Simulation summary

Task: estimate the HISS result for antiferroelectric PbZrO3.
Answer: theoretical max. energy gap near EF 4.441 eV and theoretical energy separation between the highest filled and lowest empty states 4.441 eV

Task: estimate the LDA result for a (11-20)-oriented slab of In3Te2 (with a thickness of about 9 Å).
Answer: work function φ 4.40 eV

Q: What does r2SCAN give for a zinc atom occupying an aluminum lattice site (ZnAl) (site 1 of 3) in Pd13Al9 [P-3m1, trigonal] (1 out of 18) (remark: doubtful)?
A: The substitution energy is 0.67 eV.

Q: What does HSE06 give for Hf3Pd4Si4 [Immm, orthorhombic]?
A: The density of states within about 0.4 eV of the Fermi energy is 0.225 states/eV per atom.

Q: What does vdW-DF-cx give for a neutral missing barium atom (VBa) (14-fold site) in Ba3Al5 [P63/mmc, hexagonal] (in the aluminum-rich limit, using a cell of 32 atoms) (remark: doubtful: it includes the strain energy of another functional's geometry)?
A: The E_f is 1.74 eV.

Task: estimate the AM05 result for a neutral missing selenium atom (VSe) (site 3 of 6) in ordered Sn0.5Ge0.5Se [P3m1, trigonal] (36-atom simulation cell, with respect to the elemental phases) (remark: doubtful: it includes the strain energy of another functional's geometry).
Answer: E_f 2.19 eV

Q: What does HSE12s give for a (110)-oriented surface of CsCl-type VTc (film thickness 6.3 Å)?
A: The density of states within about 0.2 eV of the Fermi energy is 0.617 states/eV per atom.

Task: estimate the PBEsol result for Al substituting for Zn (site 4 of 4) in Ir3Zn7 [P-1] (1 in 21).
Answer: density of states within about 0.4 eV of the Fermi energy 0.332 states/eV per atom

Task: estimate the PBEsol result for a neutral aluminum interstitial (Al_i) in Al4NPAs2 [Pmm2, orthorhombic] (32-atom simulation cell, with respect to the elemental phases).
Answer: E_f 1.34 eV

Task: estimate the MS-PBEl result for the (100) surface of AgPSe [Pnma] (6.1 Å film).
Answer: theoretical energy gap 0.00 eV

Q: What does r2SCAN give for a neutral missing indium atom (VIn) (6-fold site) in CaMg6In4 [P-6m2, hexagonal] (supercell of 33 atoms)?
A: The density of states within about 0.4 eV of the Fermi energy is 0.342 states/eV per atom.

Q: What does PBEsol give for LaPrRh6B4 [P6/mmm, hexagonal]?
A: The mean atomic volume is 13.2 Å³/atom.

Task: estimate the HISS result for Sc4CS3 [I4/mmm, tetragonal].
Answer: density of states within about 0.2 eV of the Fermi energy 0.293 states/eV per atom

Q: What does r2SCAN give for As substituting for C (site 2 of 2) in 4H-SiC [P63mc] (1 in 36)?
A: The substitution energy is 4.61 eV.

Q: What does PBEsol give for Sr substituting for Rb in RbNaMg2P2 [P4mm] (1 in 8) (remark: doubtful)?
A: The total magnetic moment per cell is 0.496 Bohr magnetons and the maximum spin magnetic moment on a single atom is 0.022 Bohr magnetons.

Q: What does r²SCAN+D3(BJ)-ATM give for a (010)-oriented surface of Ba2RuO2Se2 [C2/m, monoclinic] (film thickness 10.0 Å) (remark: doubtful: it includes the strain energy of another functional's geometry)?
A: The E_surf is 0.83 J/m2.

Task: estimate the HSE06 result for the (100) surface of SrRhGa [P4/nmm] (13.1 Å film).
Answer: work function φ 2.81 eV

Q: What does r2SCAN give for a (001)-oriented surface of CsAuSe3 [C2/c, monoclinic] (film thickness 3.5 Å)?
A: The valence band maximum below the vacuum level is 5.05 eV.

Task: estimate the PBEsol result for a cadmium atom occupying an yttrium lattice site (CdY) in tetragonal YSi2 (1 out of 18).
Answer: density of states within about 0.4 eV of the Fermi energy 0.430 states/eV per atom

Q: What does MACE-MPA-0 (machine-learned potential) give for Co2RhNiAgAl5 [Amm2, orthorhombic]?
A: The bulk elastic modulus is 165 GPa.

Task: estimate the HSE06 result for HfPtTe4 [P-3m1, trigonal] (remark: doubtful).
Answer: density of states within about 0.4 eV of the Fermi energy 0.155 states/eV per atom

Q: What does LDA give for CoPtNi2Al4 [P4mm, tetragonal] (remark: doubtful: it includes the strain energy of another functional's geometry)?
A: The heat of formation is -0.74 eV atom⁻¹.

Task: estimate the PBEsol result for a (110)-oriented surface of MnPd3Ga2 [P4/mmm, tetragonal] (film thickness 4.4 Å).
Answer: magnetic moment 0.73 μB/atom

Task: estimate the r²SCAN+D3(BJ) result for an ultrathin sheet of VOF3 [Cmc21, orthorhombic] (1 ML).
Answer: electron affinity χ 6.93 eV

Task: estimate the SOGGA result for GaSe [C2/m, monoclinic].
Answer: theoretical energy gap 1.23 eV
When GaSe (hexagonal layered) is measured, the band gap is 2.03 eV (direct).

Task: estimate the PBEsol+DMFT result for B2 CoGa [Pm-3m, cubic].
Answer: largest local d moment surviving at long times in the paramagnet 0.213 Bohr magnetons and max. d-shell μ_inst 1.370 Bohr magnetons

Q: What does mBEEF give for Ba2Ag4Sn3Bi [P-4m2, tetragonal]?
A: The density of states within about 0.4 eV of the Fermi energy is 0.439 states/eV per atom.

Task: estimate the r²SCAN+SOC result for a lead atom occupying an indium lattice site (PbIn) in La2InGe2 [P4/mbm, tetragonal] (1 out of 6).
Answer: density of states within about 0.4 eV of the Fermi energy 0.431 states/eV per atom

Q: What does vdW-DF2 give for Sc3Cu3SeS5 [P31m]?
A: The mixing enthalpy with respect to P3m1 ScCuSe2 and P3m1 ScCuS2 is 0.338 meV/atom.

Q: What does rVV10 give for SrPb2O2Cl2 [C2/m, monoclinic] (remark: without LO-TO splitting)?
A: The highest Γ-point phonon frequency is 404 cm^-1.

Task: estimate the HSE06+D3(BJ) result for alpha-As2Te3.
Answer: theoretical max. energy gap near EF 0.762 eV and theoretical energy separation between the highest filled and lowest empty states 0.762 eV
In the lab, it shows a band gap of 1.0 eV (monoclinic, 0 K).

Task: estimate the PET-MAD-S 1.6 (machine-learned potential) result for CaY2Te3 [Immm, orthorhombic] (remark: without LO-TO splitting).
Answer: highest Γ-point phonon frequency 182 cm^-1